DFT results

When H₂ on (CH₃)₃CN/Mo(110) at a precoverage of 1.7 (CH₃)₃CN/nm² (1.75 nm² cell) is calculated with rev-vdW-DF2, the shortest bond from adsorbate H to surface Mo is 1.89 Å and the H-H bond length within the adsorbate is 0.88 Å.